bare Ru(0001) surface versus a methylated amorphous SiO₂ surface used to model SiOCH, with 2.8 Si-CH₃ and 1.4 OH per nm², initial uptake of (2,4-dimethylpentadienyl)(ethylcyclopentadienyl)ruthenium after the inhibitor aniline (100 Pa; a full layer wherever it stays), precursor pressure at the surface 10 Pa / transition-state theory on optB88-vdW//r2SCAN+rVV10 (no better than guessing on published processes) (remark: r2SCAN+rVV10 missed its lab check on sticking probabilities; first steps on ideal surfaces, not a film's selectivity; one patch of a glass that a learned potential made; the limits are for a further step that takes 1 s or no time; the slab may have a lower form; this approach missed its lab check on selectivity; uptake on Ru(0001) may be too high; uptake on SiOCH is rough) / lower limit of log10 of the uptake rate on Ru(0001) over that on SiOCH (150 °C): 7.4 / upper limit of log10 of the uptake rate on Ru(0001) over that on SiOCH (150 °C): 8.9